First-principles data

At the one-shot HSE06 on r2SCAN+rVV10 orbitals and geometries level, a vacuum-separated HfO2 (101) slab containing 6 cation planes and constructed from the tetragonal structure (space group P42/nmc) (indexed with a = 3.6 Å, b = 3.6 Å, c = 5.2 Å, clean slab, 1 Hf replaced by Be in the middle layers, with 1 O vacancy, per 45 Å² cell) (remark: not checked against measurements; the doped film is only metastable; the k-mesh can miss a band edge) shows an ionization potential (IP) at the face with the higher vacuum level of 7.90 eV, an ionisation potential referenced to the lower of the two faces' vacuum levels of 7.52 eV, an EA (higher-vacuum-level surface) of 2.41 eV, an electron affinity of the surface with the lower vacuum level of 2.03 eV and a theoretical band gap (counting any surface states) of 5.5 eV. According to one-shot HSE06 on r2SCAN+rVV10 orbitals and geometries, a free-standing (100) film of 6 cation layers cut from antipolar orthorhombic (Pbca) Hf0.5Zr0.5O2 (indexed on a 10.0 × 5.2 × 5.1 Å cell, Hf and Zr in alternate planes, 2×1 cell, bare) (remark: this method missed its lab check; the k-mesh can miss a band edge) has an IE from the bulk valence band edge (two-face mean) of 9.27 eV. According to one-shot HSE06 on r2SCAN+rVV10 orbitals and geometries, a slab model of the orthorhombic Pbcn HfO2 (100) surface (free-standing, 6 cation layers) (indexed using lattice parameters 4.9, 5.7 and 5.2 Å, applied biaxial strain of -1.5%, nothing adsorbed) (remark: this method missed its lab check; the k-mesh can miss a band edge) has an IE from the bulk valence band edge (two-face mean) of 8.77 eV. At the HSE06 on r2SCAN+rVV10 geometries level, a vacuum-separated ZrO2 (001) slab containing 6 cation planes and constructed from the non-centrosymmetric orthorhombic structure (space group Pca2_1) (in-plane lattice biaxially strained by -3%, c is the polar axis, negative face decorated with H⁺ and positive face with OH⁻, each at 1 per 25 Å²) (remark: this method missed its lab check; sensitive to the arrangement of H; the k-mesh can miss a band edge) shows an ionization energy from the bulk VBM at the positive polar surface of 7.35 eV and an ionization energy from the bulk VBM at the negative polar surface of 8.05 eV.